Calculated properties

r2SCAN+rVV10 run on bare Co(0001), O atom (in CH3O2S; bonded to S, and to 2 Co of the surface) of reacted MeSO3H (split into CH3O2S (on Co) and OH (on Co)), coverage 1.19 per nm² (remark: other products may be lower) finished: oxygen–sulfur bond length = 1.56 Å, shortest O–Co_surf bond distance = 2.09 Å, maximum O–Co bond distance to the substrate = 2.25 Å, z − z(top heavy atom of the adsorbate-free surface) = 1.9 Å
r2SCAN+rVV10 run on CoSi2(111) (bare, Si-Co-Si termination), O atom (bonded to S, and to Si of the surface; one of 2 alike) of intact adsorbed SO2, coverage = 0.91/nm2 finished: oxygen–sulfur bond length = 1.63 Å, adsorbate–surface O–Si bond length = 1.75 Å, z − z(top heavy atom of the adsorbate-free surface) = 1.6 Å
r2SCAN+rVV10 run on MgO with a hydroxylated (111) face carrying bridging OH at an areal density of 13.1 nm⁻², O atom (in CH3O3S; bonded to S, and to 3 Mg of the surface) of the adsorbed product of the step OH* + MeSO3H → O3SMe* + H2O, coverage = 1.09/nm2 (remark: the product may have lower forms) finished: oxygen–sulfur bond length = 1.51 Å, shortest O–Mg_surf bond distance = 2.22 Å, maximum O–Mg bond distance to the substrate = 2.26 Å, z − z(top heavy atom of the adsorbate-free surface) = 0.3 Å
r2SCAN+rVV10 run on α-cristobalite SiO2 (101) with silanol number α_OH = 4.9 nm⁻² (single silanols), O atom (in a molecule with no bond to the surface; bonded to S) of intact adsorbed MeSO3H, coverage = 0.61/nm2 finished: oxygen–sulfur bond length = 1.42 Å, z − z(top heavy atom of the adsorbate-free surface) = 3.5 Å
r2SCAN+rVV10 run on bare Mo(110), O atom (bonded to S, and to Mo of the surface; one of 2 alike) of intact adsorbed MeSO3H, coverage 0.89 per nm² (remark: at best metastable, as a reacted form is lower) finished: oxygen–sulfur bond length = 1.46 Å, adsorbate–surface O–Mo bond length = 2.35 Å, z − z(top heavy atom of the adsorbate-free surface) = 2.4 Å
r2SCAN+rVV10 run on pristine NiSi(010) in the Pnma setting with b as the smallest lattice parameter, O atom (in OS; bonded to S, and to Si of the surface) of reacted SOCl2 (split into OS (on Ni and Si) and 2 × Cl (on Si)), coverage = 0.89/nm2 (remark: the thin slab distorts; the surface is metastable, as it has a lower form; other products may be lower) finished: oxygen–sulfur bond length = 1.68 Å, adsorbate–surface O–Si bond length = 1.69 Å, z − z(top heavy atom of the adsorbate-free surface) = 1.5 Å
r2SCAN+rVV10 run on clean (110) surface of RuAl, O atom (in OS; bonded to S, and to Al and Ru of the surface) of reacted SOCl2 (split into OS (on Al and Ru) and 2 × Cl (on Al and Ru)), coverage = 1.00/nm2 (remark: other products may be lower) finished: oxygen–sulfur bond length = 1.72 Å, adsorbate–surface O–Al bond length = 1.85 Å, adsorbate–surface O–Ru bond length = 2.32 Å, z − z(top heavy atom of the adsorbate-free surface) = 1.6 Å
r2SCAN+rVV10 run on hydroxylated m-HfO2(-111) with terminal and bridging OH coverages of 2.3 and 2.3 nm⁻², O atom (in CH3O3S; bonded to S, and to Hf of the surface; one of 2 alike) of the adsorbed product of the step OH* + MeSO3H → O3SMe* + H2O, coverage = 0.76/nm2 (remark: the product may have lower forms) finished: oxygen–sulfur bond length = 1.48 Å, adsorbate–surface O–Hf bond length = 2.24 Å, z − z(top heavy atom of the adsorbate-free surface) = 0.3 Å